| crystal | symmetry | case | theory | remark | defect formation enthalpy ΔHf [eV] |
|---|---|---|---|---|---|
| C1 Ti2 | P-3m1 | neutral vacancy on the C sublattice, 27-atom cell, Ti-rich growth conditions | r2SCAN+rVV10 | - | 0.6 |
| Mg6 Sr1 Zn4 | P-6m2 | neutral vacancy on the Zn sublattice (9-fold site), 33 atoms per supercell, pure elements as reference | TM | doubtful: it includes the strain energy of another functional's geometry | 0.7 |
| As1 La8 S3 Te4 | R-3m | neutral Te-on-S antisite defect, 32 atoms per supercell, pure elements as reference | r2SCAN | - | 1.5 |
| AuInO2 | R-3m | neutral In-on-Au antisite, 28-atom cell, from the pure elements | MACE-MPA-0 (machine-learned potential) | - | -1.2 |
| Ag3 F8 V1 | C222 | neutral F self-interstitial, 36 atoms per supercell, pure elements as reference | PBEsol | - | -1.7 |
| Ni1 Rh4 | I4/m | neutral vacancy on the Rh sublattice, 30-atom cell, Rh-rich growth conditions | PBEsol | - | 2.0 |
| Cd2 Hg1 Mg2 Te5 | C2 | neutral vacancy on the Mg sublattice, 30 atoms per supercell, pure elements as reference | r2SCAN | - | 4.0 |
| MnPd2Ga | P4/mmm | neutral Mn vacancy, 32-atom cell, from the pure elements | PET-OMat-S (machine-learned potential) | - | 0.6 |
| Ir3Ni | Pmmm | neutral Ni-on-Ir antisite (next to 10 Ir and 2 Ni), 32-atom cell, Ir-rich | TM | doubtful: it includes the strain energy of another functional's geometry | 0.3 |
| K1 Li2 Na1 S2 | P4mm | neutral vacancy on the Li sublattice, 24 atoms per supercell, pure elements as reference | PBEsol | - | 3.2 |
| Sr2ZnIn2 | C2/m | neutral Sr vacancy (8-fold site), 30-atom cell, from the pure elements | r2SCAN+SOC | doubtful: it includes the strain energy of another functional's geometry | 2.3 |
| Ca3 Cu2 Mn2 Sb4 | P-3m1 | neutral Sb self-interstitial, 33 atoms per supercell, pure elements as reference | BLYP | doubtful: it includes the strain energy of another functional's geometry | 2.6 |
| In1 N6 Sc4 Y1 | Pm | neutral vacancy on the N sublattice (next to 2 In, 3 Sc and 1 Y), 24 atoms per supercell, pure elements as reference | r2SCAN | - | 2.8 |
| NiAu2Zn | P4/mmm | neutral Au-on-Zn antisite, 32-atom cell, from the pure elements | PET-OMat-S (machine-learned potential) | - | 1.0 |
| C2 Ge1 Si13 | Cm | neutral vacancy on the Si sublattice (site 4 of 10), 32 atoms per supercell, pure elements as reference | PET-OMat-S (machine-learned potential) | doubtful: a label or description may not fit the structure that was computed | 1.5 |
| USiS | P4/nmm | neutral H interstitial, 24-atom cell, from the pure elements | PET-OMat-S (machine-learned potential) | - | 0.2 |